{"compound": "Cd₃BeTe₄", "space_group": "I4̄2m, No. 121", "method": "r2SCAN meta-GGA", "volume [Å³ per atom]": 31.6}
{"compound": "MgV₄O₁₀", "space_group": "P1̄, No. 2", "method": "r2SCAN+U", "formation enthalpy [eV/atom]": -2.50}
{"compound": "Mg3Fe8Al", "space_group": "P3m1", "method": "r2SCAN meta-GGA", "max. atomic moment [μ_B]": 2.68, "magnetisation μ_0M [T]": 1.35, "modulus of the electron spin polarization P(E_F) [%]": 45, "energy of the lowest non-ferromagnetic order relative to the ferromagnetic state [meV per magnetic atom]": 7}
{"compound": "(110)-oriented CIF₃ surface", "space_group": "Cmce, No. 64", "method": "r2SCAN+rVV10", "surface energy per unit area [J/m^2]": 0.09}
{"compound": "Cs₃MnF₇", "space_group": "P4/mbm, No. 127", "method": "HSE06 hybrid DFT", "remark": "the magnetic order is undecided", "net magnetic moment μ [μB/atom]": 0.27}
{"compound": "Ruddlesden-Popper Sr2TiO4", "space_group": "I4/mmm", "method": "r2SCAN+rVV10", "density ρ [g/cc]": 5.06, "decomposition energy ΔE_d (compound minus competing phases) [meV per atom]": -10, "atomization energy per atom [eV/atom]": 6.30, "experiment": "density 4.7 g/cm³"}
{"compound": "(110)-oriented BiRhTe surface", "space_group": "P2₁3, No. 198", "method": "r2SCAN+rVV10", "surface energy per unit area [J/m^2]": 1.24}
{"compound": "Ti₂MoAu", "space_group": "P4/mmm, No. 123", "method": "the bands' velocities (r2SCAN, with PBEsol's spin-orbit correction)", "plasma frequency (r2SCAN, with any SOC correction) [eV]": 4.08}